Simulation summary

Formula	Space group	Case	Method	Remark	Result
a 5-atom W cluster on α-cristobalite SiO2(101) with 4.9 Si-CH3 per nm²	-	lowest form found, unreacted with the surface	rev-vdW-DF2	the same calculation in r2SCAN+rVV10 missed its lab check	energy per atom relative to the bulk metal 3.90 eV; binding energy per atom against free atoms (positive if bound) 4.83 eV
wurtzite GaN with In on 33.3% of the cation sites	-	stress-free, one quasi-random Ga32In16N48 cell, uniform polarization reversal through the layered hexagonal structure	DFT-LDA	the same calculation in r2SCAN+rVV10 missed its lab check; real films switch at far lower fields	intrinsic coercive field from the path's steepest slope (forward) 36.9 MV/cm; intrinsic coercive field from the path's steepest slope (backward) 37.3 MV/cm
amorphous MoO3 with an OH density of 4.1 nm⁻², as a model of native Mo oxide	-	reaction O-[C3H9Si]* + MoO2Cl2 → O-MoOCl2(O[C3H9Si])* at a full inhibitor layer of (dimethylamino)trimethylsilane (bound by SiMe3(NMe2) + H* → SiC3H9* + C2H7N; 2.7 per nm²), less one molecule per cell,, lateral cell area: 1.46 nm²	HSE06-D3(BJ)//r2SCAN+rVV10	not checked against measurements; one patch of a glass that a learned potential made	reaction energy (from the separated reactants to the adsorbed products) 0.09 eV
vapor-phase elimination of atomic Cl from GeOCl to give GeO	-	-	CCSD(T)//ωB97X-D3(BJ)	not checked against measurements	bond dissociation energy at 0 K 1.25 eV
CH3NCH2* → CH3NCH* + H* on Hf/N-terminated HfN(100)	-	-	r2SCAN+rVV10//rev-vdW-DF2	the same calculation in rev-vdW-DF2 missed its lab check; the program warned about an electronic state	activation barrier from the adsorbed reactant 0.77 eV; energy of the transition state relative to the gas-phase reactant -1.67 eV
diffusion of the pair of substitutional S and a vacancy on Rh sites along the Σ3 (111)[1-10] symmetric tilt grain boundary in CsCl-type RhAl	-	-	RPBE	not checked against measurements	segregation energy from the same defect in bulk RhAl (negative if bound) -1.74 eV
TiSi	Pnma, orthorhombic	free-standing 0.48 nm diameter [001] nanowire, wire stoichiometry Ti3Si3, 6 atoms in the 1D unit cell	r2SCAN meta-GGA	this method missed its lab check on elements' work functions; partly reconstructed from the ideal cut; magnetic here, unlike the bulk, perhaps spuriously	work function 3.73 eV
a free-standing (101) film of 8 cation layers cut from polar orthorhombic (Pca21) ZrO2	-	polar axis c, with 5 H2O taken up on each face per 37 Å² cell	LDA on r2SCAN+rVV10 geometries	the same calculation in r2SCAN+rVV10 missed its lab check; includes the effect of the field from its faces' net charge; it may have no barrier to the lower form; only metastable	energy change from the bare film (per H2O taken up, negative if favorable) -1.488 eV
amorphous InGaZnO4 quenched at 270 K/ps	-	Zn atom (bonded to 4 O; 3.62 Å from the defect) at an O vacancy holding one H (charge +1; as H on metal; the missing O was bonded to 1 In, 1 Ga and 2 Zn; nearest metals Ga at 1.9 Å, In at 2.2 Å, Zn at 2.3 Å, Zn at 2.5 Å and Zn at 3.6 Å)	HSE06 on r2SCAN geometries	such values missed their lab check; a learned potential made the glass; includes a lasting rearrangement of the glass	quadrupole coupling C_Q of ⁶⁷Zn 19.9 MHz
corundum (Al2O3)	-	Cu(Al) center, charge +1, spin 1/2, about C1 symmetry, nucleus: O with 3 Al at 1.87 to 1.99 Å and 1 Cu at 1.96 Å, 1.96 Å from the atom with the most spin	PBEsol on HSE06 geometries	-	isotropic ¹⁷O hyperfine coupling a -26.7 MHz; axial ¹⁷O hyperfine coupling b (A∥ = a + 2b) -19.8 MHz; quadrupole coupling eQVzz/h of ¹⁷O -4.54 MHz; net spin on the atom (in its Voronoi cell) 0.116 electrons
gaseous HfCl3(dmp)	-	name: trichloro(3-dimethylaminopropyl)hafnium	ωB97X-D3(BJ)	-	Hirshfeld charge on the Hf atom 0.59 e; Hirshfeld charge on each Cl atom -0.23 e; Hirshfeld charge on the 3-dimethylaminopropyl ligand 0.07 e
H at the Mo(110)/TiN(111) coincidence interface with Ti-terminated TiN	-	one solute atom per 0.98 nm², with TiN strained 0.2% and -2.7% to fit a 14:13 surface-cell match at 0.8° rotation	DFT (PBEsol)	not checked against measurements; an idealized interface, with no sites tried inside the TiN	segregation energy from an interstitial site in bulk Mo (negative if bound) (most stable site) -1.05 eV